Computed values

1. RuCp2 adsorbed on Al-terminated RuAl(100) precovered with 14.9 Al per nm², supercell area of 1.61 nm²: rev-vdW-DF2 (remark: this method missed its lab check on clean surfaces; the layer is metastable; it binds differently on the clean surface) adsorption energy penalty vs. the clean surface (positive = weaker binding) -0.14 eV
2. reaction Al(acac)(CH3)2* → Al(acac)(CH3)* + CH3* on Al/Rh-terminated RhAl(110), acac: acetylacetonate: rev-vdW-DF2 (remark: this method puts whole depositions too far uphill) ΔrE for separately adsorbed species -0.43 eV
3. layered hexagonal (held flat) GaN with Zn on 8.33% of the cation sites and O on 8.33% of the anion sites, stress-free, one quasi-random Ga44Zn4N44O4 cell: r2SCAN+rVV10 (remark: not checked against measurements) a-axis lattice parameter 3.308 Å, c-axis lattice constant 4.700 Å
4. substitutional Y on the Hf site in freestanding 1T-HfS2 monolayer: hybrid DFT (HSE06) (remark: depends on the cell's size; such values missed their lab check) (+1/0) charge transition level above the VBM 0.18 eV, (+1/0) charge transition level below the CBM 2.00 eV, position of the +1/0 defect transition level relative to E_vac -6.88 eV
5. interstitial O2 molecule in a-InGaZnO of composition In:Ga:Zn = 2:1:1, site bordering a void, geometry at charge 0: spin-triplet O2, both O atoms without metal bonds: hybrid DFT (HSE06) (remark: a learned potential made the glass; not checked against measurements, and a related check on crystals missed; one site in one model) effective correlation energy U_eff 0.45 eV
6. Si, substitutional thallium atom, spin state with total moment 1 μB for defect charge 0 and 0 μB for defect charge -1: DD-r2SCAN (0/−1) charge transition level above the VBM 0.20 eV, (0/−1) charge transition level below the CBM 0.94 eV; vs measured: Si (Fd-3m): defect level above the valence band = 260 meV (for Tl, acceptor, substitutional), defect level above the valence band = 0.26 eV (for Tl, 300 K, acceptor)
7. the reaction Ru(C6H6)(chd)(g) + 12 O2(g) → Ru(s) + 12 CO2(g) + 7 H2(g), chd: 1,3-cyclohexadiene: RPBE//rev-vdW-DF2 (remark: this method missed its lab check, putting depositions too far uphill) ΔEel for the reaction -47.76 eV, Gibbs free energy change at 200 °C for gaseous reactants and products each at 1 bar -51.89 eV, Gibbs free energy change at 300 °C for gaseous reactants and products each at 1 bar -52.57 eV, Gibbs free energy change at 400 °C for gaseous reactants and products each at 1 bar -53.27 eV
8. GaN (wurtzite), Mg content 16.7% and Ti content 16.7% of cation sites, σ = 0, Ga32Mg8Ti8N48 SQS (one configuration), lowest path found for P reversal of 48 f.u., no constraint on the path: DFT-PBEsol (remark: not checked against measurements) polarization switching barrier 87.0 meV per formula unit